Computed values

Calculations on La on Al's site in wurtzite AlN (P63mc) (neutral) with r2SCAN meta-GGA yield a minimum principal value of the onsite force-constant tensor Φii of the lanthanum atom of 20.1 eV/Å², an on-site IFC of La (intermediate axis) of 20.1 eV/Å² and an on-site IFC of La (stiffest axis) of 20.2 eV/Å². With HSE06 hybrid DFT, we obtain for Si-site La in β-silicon carbide (charge state q = 0, spin S = 1/2) (remark: from a small supercell, whose images affect the defect strongly) a minimum principal value of the onsite force-constant tensor Φii of the lanthanum atom of 15.8 eV/Å², an on-site IFC of La (intermediate axis) of 15.8 eV/Å² and an on-site IFC of La (stiffest axis) of 21.1 eV/Å². With r2SCAN meta-GGA, we obtain for a substitutional La impurity in carbon (Fd-3m, no. 227) (in the q = +1 charge state) a minimum principal value of the onsite force-constant tensor Φii of the lanthanum atom of 32.8 eV/Å², an on-site IFC of La (intermediate axis) of 32.8 eV/Å² and an on-site IFC of La (stiffest axis) of 79.4 eV/Å². Calculations on Ga-site La in gallium arsenide (charge-neutral defect, La displaced from the lattice site after relaxation) with HSE06 hybrid DFT (remark: from a small supercell, whose images affect the defect strongly; rough, as an atom is too loosely held to be harmonic) yield a minimum principal value of the onsite force-constant tensor Φii of the lanthanum atom of 2.5 eV/Å², an on-site IFC of La (intermediate axis) of 13.2 eV/Å² and an on-site IFC of La (stiffest axis) of 13.2 eV/Å². With DFT (PBEsol), we obtain for La on Mg's site in MgO (Fm-3m) (charge +1) a diagonal element of the isotropic on-site force-constant matrix of La of 22.5 eV/Å². Calculations on In-site La in indium gallium zinc oxide (R3m, no. 160) (ordered structure, neutral charge state) with HSE06 hybrid DFT (remark: its small supercell probably lowers the symmetry) yield a minimum principal value of the onsite force-constant tensor Φii of the lanthanum atom of 8.0 eV/Å², an on-site IFC of La (intermediate axis) of 18.0 eV/Å² and an on-site IFC of La (stiffest axis) of 18.0 eV/Å². Calculations on Hf-site La in monoclinic hafnium oxide (P2_1/c, no. 14) (in the q = -1 charge state) with r2SCAN meta-GGA yield a minimum principal value of the onsite force-constant tensor Φii of the lanthanum atom of 17.1 eV/Å², an on-site IFC of La (intermediate axis) of 21.7 eV/Å² and an on-site IFC of La (stiffest axis) of 25.1 eV/Å².